Crystal  Symmetry  Case  Theory  Remark  Result
Bi4SiTe7  P-3m1  -  r2SCAN+D4  -  formation energy from the elements -0.17 eV/atom
Na5TlF8  I-4  (100) face  band alignment in G0W0 (on r2SCAN's bands)  from the mean of two faces 0.6 eV apart  IP (G0W0, most stable surface) 10.00 eV; EA (G0W0) 2.64 eV
Lu2Au2Sn  P4/mbm  -  DFT-r2SCAN  -  formation energy from the elements -0.86 eV/atom
ZnBe2Te3  Cc  -  G0W0@r2SCAN (with r2SCAN's spin-orbit coupling added)  -  calculated minimum direct band gap (G0W0+SOC) 3.40 eV; calculated G0W0+SOC direct–fundamental gap difference 0.49 eV
CsGaSe3  P21/c  -  DFT-PBEsol  -  Wulff-shape surface energy Σγ_hkl A_hkl/ΣA_hkl 0.13 J m⁻²; Wulff area ratio A_{hkl}/A_total for the dominant form 52 %; particle flatness (Wulff model) 1.15; elongation of the Wulff polyhedron 3.63; particle sphericity from the Wulff construction 0.75; formation energy at a particle size of 5 nm -0.732 eV/atom
Li24NiNb7O28  P1  -  DFT-HSE06  -  calculated bandgap 1.46 eV
GeV2O6  P-1  -  r2SCAN+U  -  calculated Eg^dir 0.89 eV
RuSi15C16  Cm  -  DFT-r2SCAN  -  net magnetic moment μ 0.00 μ_B/atom
MgNiSiO4 olivine  -  -  r2SCAN+U+rVV10  -  net magnetic moment μ 0.00 μ_B/atom
SrInAlTe4  P4/nbm  -  DFT-r2SCAN  -  net magnetic moment μ 0.00 μ_B/atom
Na2Pb3S4  C2/m  -  HSE06+D3  -  net magnetic moment μ 0.00 μ_B/atom
Eu4In2N  I41/amd  (100) face  DFT-r2SCAN  -  γ_surf 0.72 J m⁻²
ZrCoGe3  Pbcm  -  DFT-r2SCAN  -  volume per atom 16.2 Å3/atom
KZnAs  P63/mmc  (11-24) face  r2SCAN+rVV10  -  γ_surf 0.59 J m⁻²
TmNiIr  Imma  (001) face  DFT-r2SCAN  -  DFT-r2SCAN adsorption energy of atomic oxygen -1.69 eV; DFT-r2SCAN adsorption energy of atomic nitrogen -1.20 eV; r2SCAN adsorption energy of N relative to that of O 0.493 eV
zinc rhodium oxide spinel  -  (211) face  DFT-r2SCAN  may be polar  γ_surf 1.90 J m⁻²